r2SCAN+rVV10 with HSE06 band edges run on film of copper gallium telluride (110) (I4̄2d) on niobium iron antimonide (110) (F4̄3m) finished: valence band offset of CuGaTe₂ with respect to NbFeSb = -0.280 eV, conduction band offset of CuGaTe₂ with respect to NbFeSb = -0.337 eV